Computed values

Task: estimate the hybrid DFT (HSE06) result for the adsorbed Se atom on suspended monolayer GeSe with the puckered, black-phosphorus-like structure (remark: an unsure charge correction; such values missed their lab check).
Answer: (0/-2) defect level above the top of the valence band 1.61 eV, (0/-2) defect level below the bottom of the conduction band 0.30 eV and vacuum-referenced (0/-2) charge transition level -3.51 eV

Q: What does HSE06//r2SCAN+rVV10 give for the removal of one surface atom as SiO(g) on Cl-passivated Si₀.₅Ge₀.₅(100)-2×1 (1 Cl/dimer atom) at an added O coverage of 3.3 atoms nm⁻² (cell area 1.23 nm²) (remark: not checked against measurements; a rebuilt layer, which a real surface needn't reach; an upper bound; one random arrangement of the alloy)?
A: The energy cost of removal at the easiest site found, with any ligands abstracted from the surface is 4.12 eV.

Task: estimate the B2GP-PLYP-D3(BJ)//ωB97X-D3(BJ) result for gaseous SiHFBrI (name: bromofluoroiodosilane) (remark: not checked against measurements).
Answer: adiabatic EA 0.90 eV and anion vertical electron detachment energy (VEDE) 2.57 eV

Task: estimate the scalar-relativistic MP2 result for an isolated system of one neutral calcium atom and one neutral platinum atom (lowest electronic state found, relative to the separated-atom limit) (remark: not checked against measurements; lacks spin-orbit coupling, which matters here).
Answer: interaction energy at a separation of 1.6 Å 4.719 eV, interaction energy at a separation of 1.8 Å -1.063 eV and interaction energy at a separation of 2 Å -3.177 eV

Task: estimate the ωB97M-V/SMD//B3LYP-D4 with 12 explicit outer waters and a learned potential's vibrations result for the aqueous conversion of [In(C2H4NO2)2(H2O)2]⁺ (octahedral, singlet, ligand bound by 2 amine N and 2 carboxyl O) to [In(C2H4NO2)2(H2O)3]⁺ (capped octahedral, singlet, ligand bound by 2 amine N and 2 carboxyl O) (balanced by liquid water; ligand, in any protonation state: glycinate) (remark: not checked against measurements; unsure by about 10 kJ/mol).
Answer: ΔG°(25 °C) 5.0 kJ mol⁻¹

Task: estimate the RPBE//rev-vdW-DF2 result for hydrogen abstraction from N₂H₄* by acac*, yielding NH₂NH* and Hacac*, on Cu(111) (Hacac: acetylacetone (enol), acac: acetylacetonate) (remark: a lower minimum lies just before the saddle).
Answer: activation barrier with respect to the separately adsorbed reactants 0.38 eV

Task: estimate the optB88-vdW//rev-vdW-DF2 result for the reaction H2* + O* → OH* + H* on Ru(10-15) precovered with 8.9 O per nm² (1.35 nm² cell) (remark: not checked against measurements; the layer rearranges into a higher form than its reference, and a lower one may exist; the search may have missed a lower arrangement of the layer).
Answer: ΔE_rxn (species adsorbed separately) -0.81 eV

Task: estimate the ωB97M(2)//PBE0-D3(BJ) result for gaseous NbI.
Answer: energy of the broken-symmetry triplet relative to the quintet 63.4 kJ/mol

Task: estimate the CCSD(T)//ωB97X-D3(BJ) result for the gas-phase dissociation IrO2H → IrO2 + H (remark: not checked against measurements; some of this molecule's thresholds have a large triples correction).
Answer: bond dissociation energy at 0 K 3.52 eV

Q: What does RPBE give for Mo self-diffusion along the Σ3 (112)[1-10] symmetric tilt grain boundary in bcc Mo (remark: the same calculation in r2SCAN missed its lab check)?
A: The diffusion barrier of the Mo vacancy along [11̄0] is 1.21 eV, the diffusion barrier of the Mo vacancy along [111̄] is 0.99 eV and the diffusion barrier of the Mo self-interstitial along [111̄] is 0.00 eV.

Q: What does harmonic transition-state theory on r2SCAN+rVV10//rev-vdW-DF2 give for the reaction Cu(CH3CH(CH2)CH3)* → Cu(CH3C(CH2)CH3)* + H* on Al-terminated θ-CuAl2(001) (remark: the same calculation in rev-vdW-DF2 missed its lab check on barriers; the barrier may be too low, as DFT didn't follow the whole path)?
A: The 200 °C forward rate constant, log10(k/s⁻¹) is 7.7, the 300 °C forward rate constant, log10(k/s⁻¹) is 8.6, the 400 °C forward rate constant, log10(k/s⁻¹) is 9.3 and the log10 k_b (s⁻¹ per site, unit coverages) at 300 °C is 8.6.

Q: What does ωB97M-V//ωB97X-D3(BJ) give for the gas-phase dissociation SnHEt3⁺ → SnHEt2⁺ + C2H5 (remark: not checked against measurements)?
A: The energy of dissociation at 0 K is 1.05 eV.

Q: What does r2SCAN on r2SCAN+rVV10 geometries give for a surface Si atom (bonded to 3 O, and to C of the adsorbate; 0.9 Å below the adsorbate-free surface's top heavy atom) beside reacted AlMe3 (split into C2H6Al (on O) and CH3 (on Si)) on a-SiO₂ (4.1 OH/nm²) (surface coverage 0.69 nm⁻²) (remark: one small patch, and a learned potential made the glass; the surface is metastable, as it has a lower form; other products may be lower)?
A: The ground-state QTAIM charge of Si is 3.10 e and the Q_Bader of Si (final state, incl. core-hole charge) is 2.95 e.

Q: What does DFT (r2SCAN) give for an O atom (bonded to 2 In, 1 Ga and 1 Zn; 2.89 Å from the defect) at interstitial H (charge +1; as a hydroxyl; nearest metals In at 2.6 Å, Zn at 2.7 Å, In at 2.7 Å, Ga at 2.7 Å and In at 2.8 Å) in a-In–Ga–Zn–O with cation ratio In:Ga:Zn = 3:1:1 (remark: not checked against measurements; a learned potential made the glass; without the cell's charged background, about 0.2 eV higher per unit of positive charge; with the core hole its sign may differ)?
A: The initial-state ΔBE(O 1s) vs. the O mean in the defect-free film is 0.27 eV and the defect-induced initial-state shift in the O 1s binding energy of the same atom is 0.09 eV.

Task: estimate the B3LYP-D4/C-PCM with no outer waters result for [Sn(C₃H₄N₂)(OH)(H₂O)]⁺(aq) (distorted trigonal pyramidal, singlet, ligand bound by 1 ring N, protonated at ring N; ligand, in any protonation state: imidazole).
Answer: highest harmonic frequency 3799 cm^-1

Task: estimate the a collision-limit estimate on PBE0-D3(BJ) result for the gas-phase reaction Zn(acac)2(NHMe2) → Zn(acac)2 + HNMe2 (acac: acetylacetonato) (remark: not checked against measurements).
Answer: log10 of the upper limit to the high-pressure-limit rate constant (s⁻¹) at 200 °C 12.4

Q: What does ωB97M-V//ωB97X-D3(BJ) give for gaseous TiI4 (name: titanium tetraiodide)?
A: The cation relaxation energy (E_relaxed − E_neutral geometry) is -0.29 eV and the E(anion//anion) − E(anion//neutral) is -0.51 eV.

Q: What does DFT (r2SCAN) give for an O atom (bonded to 2 In and 1 Zn; 3.35 Å from the defect) at interstitial H (charge +1; as a hydroxyl; nearest metals Ga at 2.4 Å, Zn at 2.6 Å, In at 2.6 Å, Ga at 3.1 Å and Ga at 3.5 Å) in amorphous In-Ga-Zn oxide (In:Ga:Zn = 1:1:4) (remark: such values missed their lab check; a learned potential made the glass)?
A: The C_Q (e²qQ/h) of ¹⁷O is 6.01 MHz and the electric field gradient asymmetry parameter is 0.57.

Task: estimate the ωB97M-V//ωB97X-D3(BJ) result for removal of a neutral OH fragment from HfCl₂(OH)⁺ in vacuum to leave HfCl₂⁺ (remark: not checked against measurements).
Answer: energy of dissociation at 0 K 5.87 eV

Task: estimate the DFT (r2SCAN) result for the recoil ejection of H from the surface of hydrogen-terminated silicon (100) in the 2×1 reconstruction (one H at each end of every dimer) (H recoil perpendicular to and away from the surface, outermost site, 1 H–Si surface bond, cell area 1.18 nm², 0 K) (remark: Bader's method divides the host's own bonds unreliably).
Answer: mean Bader charge on the bonded Si neighbors before the kick 0.60 e

Task: estimate the PBE0-D3(BJ)//ωB97X-D3(BJ) result for gaseous CH2tBu (name: neopentyl radical) (remark: not checked against measurements).
Answer: ionisation energy (vertical) 8.21 eV, adiabatic ionization energy (AIE) including structural rearrangement of the cation 6.42 eV and anion vertical electron detachment energy (VEDE) 0.39 eV

Task: estimate the rev-vdW-DF2//r2SCAN+rVV10 result for C₂H₆ precursor or reactant on an unpassivated β-Ga₂O₃(010) surface (undissociated, 0.73 molecules/nm²) (remark: the surface is metastable, as it has a lower form).
Answer: adsorption energy (negative if bound) -0.42 eV

Q: What does r2SCAN+rVV10 on rev-vdW-DF2 geometries give for single Mo adatom on a free-standing pristine 1H-NbS₂ monolayer (remark: this method missed its lab check; noisy, as this method makes the sheet falsely magnetic)?
A: The binding strength at the deepest site, measured from the isolated atom (positive if bound) is 4.38 eV and the saddle-point energy for passing through, measured from the free-atom limit is -1.98 eV.

Q: What does r2SCAN molecular dynamics give for the recoil ejection of H from the surface of (0001) face of β-Si₃N₄ with 6.0 × 10¹⁴ OH/cm² and 6.0 × 10¹⁴ NH/cm² (H knocked outward at 0° to the surface normal, starting 0.07 Å below the highest atom, 1 H-O bond to the substrate, 1.50 nm² supercell at 0 K) (remark: not checked against measurements; from the kinematics of one elastic head-on hit from behind, so not a sputtering threshold)?
A: The lowest helium ion kinetic energy that can impart the threshold recoil is 11.4 eV, the lowest neon ion kinetic energy that can impart the threshold recoil is 40.4 eV, the lowest argon ion kinetic energy that can impart the threshold recoil is 76.2 eV, the lowest krypton ion kinetic energy that can impart the threshold recoil is 156 eV, the lowest xenon ion kinetic energy that can impart the threshold recoil is 242 eV and the min. e-beam energy for threshold recoil is 3.35 keV.